First-principles data

optB88-vdW//r2SCAN+rVV10 gives the reaction O-H* + TaCl5 → O-TaCl4* + HCl on methyl-functionalized amorphous SiO2 (model of SiOCH) with 2.8 Si-CH3/nm² and 1.4 OH/nm² (slab cell with a surface area of 1.45 nm²) (remark: not checked against measurements; one patch of a glass that a learned potential made; the slab may have a lower form) an energy of the adsorbed products relative to the separated reactants of -0.71 eV, an overall reaction energy, separated reactants to separated products of -0.47 eV and a desorption energy E_des of the gas-phase product of 0.23 eV.
r2SCAN+rVV10 gives the reaction SiHCl3(g) → SiCl3* + H* (dissociative adsorption) at two neighbouring rebonded atoms at a step's foot (bare Si and bare Si) on clean Si(001)-(2×1) surface with rebonded SB step edges (lateral cell area of 4.73 nm²) (remark: not checked against measurements; a structure isn't fully relaxed; the steps were kept buckled, though a level form with spins is lower in some methods) an E_rxn (product vs. separated reactants) of -2.69 eV.
RPBE//rev-vdW-DF2 predicts that the bond-breaking step RuOF* → RuO* + F* on zinc-precovered ruthenium (0001), 13.8 Zn nm⁻² (lateral cell area: 1.02 nm²) (remark: this method puts whole depositions too far uphill; the surface itself rearranges) has a ΔE_r (each adsorbed species calculated separately) of -0.57 eV.
RPBE//rev-vdW-DF2 gives the formation of adsorbed 1,5-cyclooctadiene and H* from cyclo[CH2CH2CH2CHCH2CH2CHCH]* on Cu(111) (cod: 1,5-cyclooctadiene) (remark: not checked against measurements) a ΔE_r (each adsorbed species calculated separately) of -0.39 eV.